* IrCo7 (P-6m2, hexagonal), +1.5% (0001) biaxial strain: PBEsol magnetic moment 1.49 Bohr magnetons per atom
* WRh3 (P63/mmc): RPBE density of electronic states g(E) within roughly 0.2 eV on either side of the Fermi level 0.775 states/eV per atom
* Ir2Pd2Si3Ge (Pm, monoclinic): MS2 (remark: doubtful: it includes the strain energy of another functional's geometry) formation energy per atom -0.50 eV atom⁻¹
* AgCd3VO6 (R-3c): PBE+U formation energy per atom -1.40 eV atom⁻¹